Calculated properties

formula  space group  functional  lightness (L*)  a*  b* value  CIELAB chroma
orthorhombic Ca$_{3}$Ir$_{2}$Cu$_{2}$Si$_{4}$  #71  DFT-r2SCAN  77  -1  8  8
CaLaRh2As2  Imm2  DFT-r2SCAN  78  -2  7  8
hexagonal LaRhCu  #187  DFT-r2SCAN  80  -2  3  4
tetragonal Ba$_{5}$Ag$_{4}$In  #123  DFT-r2SCAN  67  -1  -18  18
cubic Ce$_{6}$Mg$_{23}$P  #225  DFT-r2SCAN  82  3  -2  3
orthorhombic CaIr$_{2}$In$_{3}$  #63  DFT-r2SCAN  75  2  9  9
tetragonal V$_{3}$Ir$_{2}$Pt  #123  DFT-r2SCAN  82  1  -1  1
Cu8Zn2Ga  Immm  DFT-r2SCAN  89  2  19  19
Zr3NiIrAuZn3  P-6  DFT-r2SCAN  81  -3  2  4
tetragonal Y$_{2}$Ni$_{3}$PdSi$_{4}$  #115  DFT-r2SCAN  74  4  3  5
orthorhombic ordered Hf$_{0.125}$Zr$_{0.875}$  #71  DFT-r2SCAN  81  1  1  2
cubic YFe$_{4}$P$_{12}$  #204  DFT-r2SCAN  74  1  1  2